Task: estimate the r²SCAN result for a (010)-oriented Fe3Al2Si3 surface (space group P-1) (terminated by Si over Al).
Answer: workfunction 4.8 eV